Compound & Symmetry & System & Functional & Remark & Surface energy per unit area [J/m2] & measured \\
\hline
rhombohedral ordered Cd0.5Zn0.5Se & R3m & (11-20) face, 4.1 Å thick film & r2SCAN & - & 0.29 & - \\
tetragonal ordered In0.25Ga0.25Al0.5N & I-4 & (100) face, 4.6 Å thick film & PBE & doubtful: it includes the strain energy of another functional's geometry & 2.10 & - \\
cubic Cu & Fm-3m & (110) face, 11.3 Å thick film & EAM (force field) & - & 1.41 & Cu (Fm-3m): mean surface energy = 1.78 J/m² \\
PdNiSi2 & Pmc21 & (010) surface, 17.5 Å film & PBE & doubtful: it includes the strain energy of another functional's geometry & 1.71 & - \\
anatase TiO2 & I4_1/amd & (110) face, 4.0 Å thick film & PBE+U & doubtful: it includes the strain energy of another functional's geometry & 1.57 & TiO2 (anatase, I41/amd): mean surface energy = 0.74 J/m² (anhydrous surface) \\
monoclinic cesium silver copper oxide Cs2AgCuO2 & C2/m & (010) face, 11.8 Å thick film & revPBE & doubtful: it includes the strain energy of another functional's geometry & 0.21 & - \\
Hg3In & Pmmn & (100) surface, 5.7 Å film & PBE & - & 0.18 & - \\
trigonal ordered In0.25Ga0.25Al0.5P & P3m1 & (11-20) face, 5.9 Å thick film & PBE & doubtful: it includes the strain energy of another functional's geometry & 0.73 & - \\
hcp Al & P63/mmc & (10-10) surface, 14.8 Å film & SevenNet-l3i5 (machine-learned potential) & - & 0.67 & Al (Fm-3m): mean surface energy = 1.08 J/m² (solid at melting point) \\
zinc-blende GaN & - & (110) face, 8.0 Å thick film & PET-OMat-S (machine-learned potential) & - & 1.74 & - \\
orthorhombic HfNb2CN2 & Imm2 & (010) face, 4.4 Å thick film & PBEsol & - & 1.77 & - \\
Ti3CN2 & C2/m & (100) surface, 13.5 Å film & r2SCAN & - & 3.49 & - \\
rock-salt VC & Fm-3m & (001) surface, 16.6 Å film & PBEsol & doubtful: it includes the strain energy of another functional's geometry & 1.52 & VC (Fm-3m): mean surface energy = 1.35 J/m² \\
trigonal Te & P3221 & (10-11) surface, 11.6 Å film & PBE & doubtful: it includes the strain energy of another functional's geometry & 0.31 & - \\
ZrGeTe4 & Cmc21 & (110) surface, 7.7 Å film & PET-OMat-S (machine-learned potential) & - & 0.49 & - \\
rhombohedral Ti2CN & R-3m & (10-10) face, 4.3 Å thick film & PBEsol & - & 3.64 & - \\
trigonal Ta-W-Mo compound TaWMo & P3m1 & (11-20) face, 9.1 Å thick film & PBEsol & doubtful: it includes the strain energy of another functional's geometry & 3.19 & - \\
orthorhombic tridymite (SiO2) & C222_1 & (110) face, 4.4 Å thick film & PBE & - & 0.51 & SiO2 (phase not stated): mean surface energy = 0.307 J/m² (silica) \\
NiAs-type PtSn & P63/mmc & (11-20) surface, 8.2 Å film & revPBE & doubtful: it includes the strain energy of another functional's geometry & 0.97 & - \\
trigonal cadmium manganese telluride CdMn3Te4 & P-3m1 & (10-10) face, 11.0 Å thick film & PBE & not the ground state & 0.32 & - \\
monoclinic AgAsO2 & C2 & (001) face, 6.3 Å thick film & AM05 & - & 0.31 & - \\
L11 NiCu & R-3m & (11-20) face, 6.2 Å thick film & optB88-vdW & - & 2.52 & - \\
K2MgCl4 & I4/mmm & (100) surface, 4.9 Å film & PBEsol & - & 0.15 & - \\
rhombohedral Cu-Al compound Cu2Al3 & R-3m & (10-11) face, 4.9 Å thick film & PBE & - & 1.06 & - \\